Simulation summary

crystal & system & theory & remark & core-level C 1s binding-energy shift (relative to C bonded to 2 H and 2 C in gaseous Ru(C6H6)(chd)) [eV] & initial-state part of the C 1s shift (relative to C bonded to 2 H and 2 C in gaseous Ru(C6H6)(chd)) [eV] & final-state (screening) part of the C 1s shift (relative to C bonded to 2 H and 2 C in gaseous Ru(C6H6)(chd)) [eV] \\
\hline
α-cristobalite SiO₂ (101) with silanol number αOH = 4.9 nm⁻² (single silanols) & C atom (in a molecule with no bond to the surface; bonded to 2 H and 2 C; one of 2 alike) of intact adsorbed (benzene)(1,3-cyclohexadiene)ruthenium, areal coverage of 0.61 per square nanometer & r2SCAN ΔSCF on r2SCAN+rVV10 geometries & not checked against measurements & 0.25 & 0.73 & -0.48 \\